Computed values

1. Cs3Fe4P4O16 (P-4): r2SCAN (remark: the magnetic order is undecided) magnetic moment 0.63 μB/atom
2. Al2Ta (P6_3/mmc): r2SCAN magnetic moment 0.00 μB/atom
3. Sc2Br3 (C2/m): r2SCAN+rVV10 magnetic moment 0.00 μB/atom
4. NaLu2PS2 (P-3m1): r2SCAN magnetic moment 0.00 μB/atom
5. Sc2GdO4 (Cmcm): PBE magnetic moment 0.00 μB/atom
6. Mn6CaO12 (P-1): r2SCAN+U (remark: the magnetic order is undecided) magnetic moment 1.05 μB/atom
7. Hf2PbO6 (P4_2/mnm): r2SCAN magnetic moment 0.00 μB/atom
8. KH4F5 (I41/a): PBE magnetic moment 0.00 μB/atom
9. Be2Pt (Fddd): r2SCAN magnetic moment 0.00 μB/atom
10. C3NClO4 (P3m1): r2SCAN+D4 magnetic moment 0.00 μB/atom
11. YNaSe2 (R-3m): HSE06 magnetic moment 0.00 μB/atom
12. RbBiW2O8 (P-3m1): HSE06 magnetic moment 0.00 μB/atom
13. BiSr3O3I3 (P2_1/m): r2SCAN+rVV10 magnetic moment 0.00 μB/atom
14. Ba2TaO3N (I4mm): r2SCAN+rVV10 magnetic moment 0.00 μB/atom
15. Na2Fe2OS2 (I4/mmm): r2SCAN+rVV10 magnetic moment 0.00 μB/atom
16. Ga2Co15Sm2 (R-3m): r2SCAN (remark: 4f moments left out) magnetic moment 1.25 μB/atom